Computed values

## PtIr3Y2Si4 [C222, #21]
TM results
N(E) within ~0.4 eV of EF: 0.460 states/eV per atom

## AgTiHfHg [Cmm2, #35]
rev-vdW-DF2 results
N(E) within ~0.4 eV of EF: 0.586 states/eV per atom

## CuPd9Pt2 [P4/mmm, #123], substitutional Cd impurity at the Pd site (site 4 of 4), 11.1% Cd doping
DFT (LDA) results
N(E) within ~0.4 eV of EF: 1.280 states/eV per atom

## 211 MAX phase AlNb2C, substitutional W impurity at the Al site, 1 in every 8 substituted
DFT (r2SCAN) results
N(E) within ~0.4 eV of EF: 0.399 states/eV per atom

## W3TaS3Se5 [Pm, #6], neutral vacancy on the W sublattice (next to 1 S and 5 Se), 24-atom simulation cell
r2SCAN-L results
N(E) within ~0.4 eV of EF: 0.409 states/eV per atom

## CaLaPt4In2 [P-6m2], Fe substituting for Pt (next to 3 Ca, 3 In, 1 La and 4 Pt), 1 in 16
PBEsol+SOC results
N(E) within ~0.4 eV of EF: 0.538 states/eV per atom
max. atomic spin moment ms: 2.706 μB
largest orbital moment magnitude on any atom: 0.097 μB

## Hf4S2Se5Te [P3m1, #156], neutral Se-on-S antisite defect (site 2 of 2), 48-atom simulation cell
HSE06+D3(BJ) results
N(E) within ~0.4 eV of EF: 0.102 states/eV per atom

## B11 AgTi [P4/nmm, #129]
r2SCAN+D3(BJ)-ATM results
N(E) within ~0.4 eV of EF: 0.509 states/eV per atom

## GaCuHfSc [F-43m, #216], neutral Ga-on-Sc antisite defect, 32-atom simulation cell
hybrid DFT (HSE06) results
N(E) within ~0.4 eV of EF: 0.415 states/eV per atom
near-EF spin polarization: 1.41 %
total spin moment ms of the cell: 6.188 μB
max. atomic spin moment ms: 0.529 μB

## AlYSi [P31m, #157], neutral O in an interstitial position, 27-atom simulation cell
r2SCAN-L results
N(E) within ~0.4 eV of EF: 0.400 states/eV per atom

## Ti2TaMoCo8 [Pmm2]
DFT (r2SCAN) results
remark: doubtful
N(E) within ~0.4 eV of EF: 1.032 states/eV per atom
near-EF spin polarization: -20.54 %
max. atomic spin moment ms: 1.631 μB

## Rh2CaGe2 [I4/mmm, #139], neutral vacancy on the Ca sublattice, 25-atom simulation cell
r2SCAN+SOC results
N(E) within ~0.4 eV of EF: 0.339 states/eV per atom

## HfSe3 [P21/m], Nb substituting for Hf, 1 in 8
rVV10 results
N(E) within ~0.4 eV of EF: 0.191 states/eV per atom

## AgPdPtMg [Pmmm, #47], neutral vacancy on the Ag sublattice, 32-atom simulation cell
SOGGA11 results
N(E) within ~0.4 eV of EF: 0.436 states/eV per atom

## Mg5Pd [P31m], neutral Mg vacancy (next to 10 Mg and 2 Pd), 72-atom cell
DFT-PBEsol results
N(E) within ~0.4 eV of EF: 0.397 states/eV per atom

## MoTiZr2C4 [R3m, #160], substitutional Ge impurity at the C site (next to 3 Mo and 3 Zr), 1 in every 16 substituted
OFR2 results
remark: doubtful: the cell, or its vacuum, may be too small for this result
N(E) within ~0.4 eV of EF: 0.227 states/eV per atom

## Sn2S3Te [P1, #1], substitutional Se impurity at the Te site (site 1 of 2), 1 in every 4 substituted
rVV10 results
N(E) within ~0.4 eV of EF: 0.193 states/eV per atom

## Ag7MgBa2 [P-4m2, #115], neutral Mg-on-Ba antisite defect, 30-atom simulation cell
HISS results
N(E) within ~0.4 eV of EF: 0.328 states/eV per atom

## SnCuMgS4 [Imma, #74], neutral vacancy on the S sublattice (next to 1 Cu, 2 Mg and 1 Sn), 28-atom simulation cell
DFT (r2SCAN) results
N(E) within ~0.4 eV of EF: 0.536 states/eV per atom

## Co2La [P6/mmm, #191]
hybrid DFT (HSE06) results
N(E) within ~0.4 eV of EF: 0.477 states/eV per atom
near-EF spin polarization: -24.63 %
max. atomic spin moment ms: 1.840 μB

## AlAu2Sr2 [C2/m, #12], neutral vacancy on the Sr sublattice (8-fold site), 30-atom simulation cell
vdW-DF-cx results
N(E) within ~0.4 eV of EF: 0.596 states/eV per atom

## Zn3GeSb4 [I-42m, #121], neutral vacancy on the Zn sublattice (site 1 of 2), 32-atom simulation cell
DFT (LDA) results
N(E) within ~0.4 eV of EF: 0.474 states/eV per atom

## WAs2 [C2/m, #12], substitutional Pt impurity at the W site, 16.7% Pt doping
mBEEF results
N(E) within ~0.4 eV of EF: 0.409 states/eV per atom

## GaZr4C2P [P-6m2, #187], substitutional Hf impurity at the Zr site (site 2 of 2), 25% Hf doping
hybrid DFT (HSE06) results
N(E) within ~0.4 eV of EF: 0.289 states/eV per atom